PtPI, two-dimensional structure, +1% biaxial strain in its plane / r2SCAN (remark: doubtful) / electron affinity: 4.00 eV
InSbSTe2, two-dimensional structure / HSE06@PBE (remark: doubtful) / electron affinity: 4.24 eV
Sn2PtS2Se4, two-dimensional structure, +0.8% biaxial strain in its plane / PBE / electron affinity: 4.91 eV
germanium monoselenide, two-dimensional structure / PW91 / electron affinity: 3.44 eV
InSbS3, sheet, on the lattice of BiSbS3 / rSCAN (remark: doubtful) / electron affinity: 5.50 eV
CuTe2Cl, two-dimensional structure, +2.4% biaxial strain in its plane / PBEsol / electron affinity: 4.19 eV
Zr2PtSe6, two-dimensional structure / r2SCAN / electron affinity: 4.81 eV
Al2SeS, sheet, +2% biaxial strain in its plane / LDA / electron affinity: 4.12 eV
gallium monosulfide, two-dimensional structure, on the lattice of GaSe / rSCAN / electron affinity: 4.48 eV
boron monophosphide, two-dimensional structure / r2SCAN / electron affinity: 4.18 eV
Bi2S3, sheet, -2% biaxial strain in its plane / SCAN / electron affinity: 4.30 eV
GeSb2SeTe3, two-dimensional structure, +4% biaxial strain in its plane / PBEsol (remark: doubtful) / electron affinity: 4.54 eV
W2TeSe3, sheet / r2SCAN (remark: doubtful) / electron affinity: 3.90 eV
Bi5SbSeTe8, two-dimensional structure / PBE0@PBE / electron affinity: 4.04 eV
ZrPtS4, sheet, -2% uniaxial strain in its plane, at right angles to a shortest lattice vector / PBE / electron affinity: 5.23 eV
Sc2Sb2SeS3Te2, two-dimensional structure / r2SCAN (remark: doubtful) / electron affinity: 4.67 eV